minrecordite (CaZn(CO3)2): calculated and measured properties

Density: calculated: HSE06 3.45 g/cm³; r2SCAN+U 3.5 g/cm³; PBEsol 3.505 g/cm³; r2SCAN+rVV10 3.54 g/cm³; PBE 3.36 g/cm³; rev-vdW-DF2 3.47 g/cm³; r²SCAN 3.5 g/cm³ | measured: 3.45 g/cm³ (minrecordite, dolomite type, specific gravity)
Lattice constant c: calculated: PBEsol 15.92 Å; r²SCAN 16.01 Å | measured: 16.029 Å (minrecordite)
Lattice constant a: calculated: r²SCAN 4.812 Å; PBEsol 4.821 Å | measured: 4.818 Å (minrecordite)